Simulation summary

Formula & Case & Functional & Remark & Result \\
\hline
RuCp2 adsorbed on InP(100)-(2×2), ending in P dimers with one H each & associative (non-dissociative) adsorption at 0.72 nm⁻² & r2SCAN+rVV10 & - & E_def(surface) 0.00 eV; deformation energy of the adsorbate 0.01 eV; ΔE_int of the deformed adsorbate and slab -0.66 eV; nonlocal dispersion contribution to the adsorption energy -0.47 eV \\
MoO₂Cl₂ on clean InAs(110) & associative (non-dissociative) adsorption at 0.64 nm⁻² & r2SCAN+rVV10 & - & E_def(surface) 0.47 eV; deformation energy of the adsorbate 1.69 eV; ΔE_int of the deformed adsorbate and slab -3.56 eV; nonlocal dispersion contribution to the adsorption energy -0.39 eV; adsorption ΔZPE 0.01 eV; maximum harmonic frequency of the adsorbate 982 cm^-1 \\
bis(cyclopentadienyl)ruthenium adsorbed on a bare Cu(100) slab & associative (non-dissociative) adsorption at 0.99 nm⁻² & r2SCAN+rVV10 & partly dissociated, with a bond stretched by over 18% & E_def(surface) 0.14 eV; deformation energy of the adsorbate 5.55 eV; ΔE_int of the deformed adsorbate and slab -6.74 eV; nonlocal dispersion contribution to the adsorption energy -0.94 eV \\
W(CO)₆ on pristine rutile-type SnO₂(110) & associative (non-dissociative) adsorption at 0.78 nm⁻² & r2SCAN+rVV10 & - & E_def(surface) 0.08 eV; deformation energy of the adsorbate 0.17 eV; ΔE_int of the deformed adsorbate and slab -1.41 eV; nonlocal dispersion contribution to the adsorption energy -0.51 eV \\
Br₂ on clean monoclinic HfO₂(1̄11) & associative (non-dissociative) adsorption at 0.76 nm⁻² & r2SCAN+rVV10 & at best metastable, as a reacted form is lower in r2SCAN+rVV10 & E_def(surface) 0.14 eV; deformation energy of the adsorbate 0.04 eV; ΔE_int of the deformed adsorbate and slab -1.08 eV; nonlocal dispersion contribution to the adsorption energy -0.32 eV; adsorption ΔZPE 0.02 eV; maximum harmonic frequency of the adsorbate 256 cm^-1 \\
adsorbed PH₃ on fluorinated monoclinic-phase ZrO₂(001) with a bridging F density of 7.5 nm⁻² & associative (non-dissociative) adsorption at 0.93 nm⁻² & r2SCAN+rVV10 & - & E_def(surface) 0.12 eV; deformation energy of the adsorbate 0.06 eV; ΔE_int of the deformed adsorbate and slab -0.98 eV; nonlocal dispersion contribution to the adsorption energy -0.19 eV; adsorption ΔZPE 0.08 eV; maximum harmonic frequency of the adsorbate 2472 cm^-1 \\
aniline adsorbed on α-quartz SiO2(0001) with 9.7 F per nm² & coverage 0.70 per nm², intact & r2SCAN+rVV10 & - & E_def(surface) 1.07 eV; deformation energy of the adsorbate 0.06 eV; ΔE_int of the deformed adsorbate and slab -1.73 eV; nonlocal dispersion contribution to the adsorption energy -0.28 eV \\
acetic acid adsorbed on amorphous Si3N4 with 4.3 F and 4.3 NH per nm² & associative (non-dissociative) adsorption at 0.86 nm⁻² & r2SCAN+rVV10 & one small patch, and a learned potential made the glass; the surface is metastable, as it has a lower form; at best metastable, as a reacted form is lower in r2SCAN+rVV10 & E_def(surface) 0.06 eV; deformation energy of the adsorbate 0.05 eV; ΔE_int of the deformed adsorbate and slab -0.91 eV; nonlocal dispersion contribution to the adsorption energy -0.22 eV \\
HNMe2 adsorbed on hydroxylated α-Al2O3(0001), with 5.1 terminal OH and 5.1 bridging OH per nm² & associative (non-dissociative) adsorption at 0.73 nm⁻² & r2SCAN+rVV10 & at best metastable, as a reacted form is lower in r2SCAN+rVV10; a bond of the surface opens & E_def(surface) 1.25 eV; deformation energy of the adsorbate 0.10 eV; ΔE_int of the deformed adsorbate and slab -2.74 eV; nonlocal dispersion contribution to the adsorption energy -0.36 eV \\
atomic N adsorbate on Si(111) capped with one F per top Si atom & coverage of 0.87 nm⁻² & r2SCAN+rVV10 & an idealized termination & E_def(surface) 3.52 eV; ΔE_int of the deformed adsorbate and slab -7.85 eV; nonlocal dispersion contribution to the adsorption energy -0.11 eV; adsorption ΔZPE 0.12 eV; maximum harmonic frequency of the adsorbate 923 cm^-1 \\
O3 adsorbed on zinc-blende ZnS(110), with one H2S for each top Zn, a third of them split into SH and H & coverage 0.82 per nm², intact & r2SCAN+rVV10 & at best metastable, as a reacted form is lower in r2SCAN+rVV10 & E_def(surface) 0.11 eV; deformation energy of the adsorbate 0.05 eV; ΔE_int of the deformed adsorbate and slab -0.65 eV; nonlocal dispersion contribution to the adsorption energy -0.15 eV; adsorption ΔZPE 0.03 eV; maximum harmonic frequency of the adsorbate 1119 cm^-1 \\
MoO₂Cl₂ on clean GaP(110) & associative (non-dissociative) adsorption at 0.80 nm⁻² & r2SCAN+rVV10 & - & E_def(surface) 0.50 eV; deformation energy of the adsorbate 1.13 eV; ΔE_int of the deformed adsorbate and slab -3.28 eV; nonlocal dispersion contribution to the adsorption energy -0.39 eV; adsorption ΔZPE 0.01 eV; maximum harmonic frequency of the adsorbate 894 cm^-1 \\
Pt(MeCp)Me3 adsorbed on hydroxylated β-Ga2O3(010), with 5.8 terminal OH and 5.8 bridging OH per nm² & coverage 0.73 per nm², intact & r2SCAN+rVV10 & - & E_def(surface) 0.06 eV; deformation energy of the adsorbate 0.03 eV; ΔE_int of the deformed adsorbate and slab -1.04 eV; nonlocal dispersion contribution to the adsorption energy -0.59 eV \\
RuCp2 adsorbed on Ge(110), with one H on each top Ge atom & coverage 0.74 per nm², intact & r2SCAN+rVV10 & - & E_def(surface) 0.00 eV; deformation energy of the adsorbate 0.00 eV; ΔE_int of the deformed adsorbate and slab -0.40 eV; nonlocal dispersion contribution to the adsorption energy -0.32 eV \\